When wurtzite indium phosphide is calculated with r²SCAN+rVV10 and r²SCAN, the averaged LO-phonon energy E_LO is 42 meV.